## C9H11CdClN6O (P-1)
r2SCAN+rVV10 results
K0: 9 GPa

## BiBr6InTl2 (R3)
r2SCAN+rVV10 results
elastic constant C15: 0.2 GPa

## InSbSe4 (P2/m)
r2SCAN+rVV10 results
imaginary dielectric function ε2 (interband only) at 3 eV: 6.1
imaginary dielectric function ε2 (interband only) at 5 eV: 15

## Cu2Pt3Ti (Cmmm)
r²SCAN results
ρλ along the worst axis: 17.0 ×10⁻¹⁶ Ω m²